Simulation summary

With PBEsol with a finer k-mesh on r2SCAN+rVV10 geometries, we obtain for a ferroelectric Pca2_1 HfO<sub>2</sub>(001) film sandwiched between B-terminated TiB<sub>2</sub>(0001) electrodes under short-circuit conditions (8 cation monolayers, single-domain state, abrupt contacts to AlB<sub>2</sub>-type TiB<sub>2</sub> strained onto the film, P defined relative to centrosymmetric cubic fluorite) (remark: the same calculation in HSE06 missed its lab check) a hole Schottky barrier height with polarization pointing toward the interface of 1.59 eV.

Calculations on a Pca21 Hf<sub>0.5</sub>Zr<sub>0.5</sub>O<sub>2</sub>(001) capacitor with VO<sub>2</sub>-terminated SrVO<sub>3</sub>(001) electrodes under short-circuit boundary conditions (8 cation planes thick, ordered alloy, cubic perovskite SrVO3 strained to fit the film, abrupt single-domain model, polarization counted from cubic fluorite) with LDA on r2SCAN+rVV10 geometries (remark: the same calculation in HSE06 missed its lab check; the electrode is strained by up to 6.8%; an electrode reconstructed; sensitive to spin) yield a hole Schottky barrier height with polarization pointing toward the interface of 1.44 eV.